Crystal  Symmetry  Functional  Result  observed
monocalcium aluminate (CaAl₂O₄)  Fd3̄m, #227  r2SCAN+D3(BJ)  lowest optical phonon at the zone centre (negative if imaginary) 235.2 cm⁻¹; mean electronic relative permittivity 3.140; long-wavelength refractive index (mean over directions) 1.772; birefringence (extraordinary less ordinary index) 0.000  CaAl2O4 (P21/c): refractive index 1.643 (at 589 nm, single value), size of the birefringence 0.02 (single crystal, at 589 nm)
ScGa2AlN4  Pmm2  PBEsol  formation energy -1.1 eV/atom  -
BaLu₂ZnSe₅  I4/mcm, #140  PET-MAD-S 1.6 (machine-learned potential)  formation energy -1.8 eV/atom  -
Sr2GaO4  I4/mmm  HSE06  elastic constant C44 9.91 GPa; Poisson's ratio (Hill average) 0.383; longitudinal speed of sound in a polycrystal 5.373 km/s; transverse speed of sound in a polycrystal 2.341 km/s; elastic Debye temperature 329.4 K  -